Calculated properties

With r2SCAN+rVV10, we obtain for SiH2(NHtBu)2 adsorbed on bare bixbyite Y2O3(111) (coverage 0.52 per nm², intact) a shortest bond length between an N atom of the adsorbate and an Y atom of the surface of 2.49 angstrom, a shortest bond length between an Si atom of the adsorbate and an O atom of the surface of 1.68 angstrom, a largest change in Si-N bond length on adsorption of 0.223 angstrom, a largest change in Si-H bond length on adsorption of 0.062 angstrom and a largest change in C-N bond length on adsorption of 0.016 angstrom.